First-principles data

When SiGe (F-43m) with V on 6.25% of the Si sites (1.5×10²¹ cm⁻³) (ordered alloy, periodic array of neutral dopants, at the undoped r2SCAN lattice, no spin-orbit coupling) is calculated with r2SCAN meta-GGA (remark: not checked against measurements), the dopant-induced VB edge shift (host-core reference) is -0.153 eV, the Bloch character retained by the valence band edge is 77 %, the percentage contribution of vanadium to the valence band maximum (VBM) is 20 %, the E_v(minority spin) − E_v(majority spin) is 0.268 eV, the CBM energy of the doped crystal relative to the pristine CBM, after alignment at the host cores is 0.084 eV and the conduction-band-edge spectral weight after doping is 62 %.
We ran r2SCAN meta-GGA on a Zn atom (bonded to 4 O at 1.94 to 2.17 Å) in amorphous indium-zinc oxide (1:2 In:Zn) (quenched structure 3, no defects) (remark: such values missed their lab check; a learned potential made the glass) and found that its zinc-67 quadrupolar coupling C_Q is 22.2 MHz and its electric-field-gradient (EFG) asymmetry η is 0.78.
When a freestanding nanowire (growth direction [0001], diameter 0.43 nm) of tungsten carbide (P-6m2) (4-atom W2C2 repeat unit) is calculated with PBEsol on rescaled r2SCAN geometries (remark: not checked against measurements; partly reconstructed from the ideal cut), the per-atom excess energy E_exc vs. bulk (0 K) is 2.882 eV/atom and the excess energy normalized by the nominal surface area at 0 K is 4.82 J m⁻².
When interstitial O near the interface of amorphous Al2O3 on β-Ga2O3(-201) (4.2 Å into the β-Ga2O3 from interface 1, bonded to 2 O at charge +2, bonded to 3 Ga at charge -2) is calculated with r2SCAN meta-GGA (remark: one site in one model; shallow levels aren't counted; its depth differs with its charge), the most stable charge state q with Fermi level at the valence-band maximum of β-Ga2O3 is 1 e and the favoured charge state q at E_F = E_CBM of β-Ga2O3 is -2 e.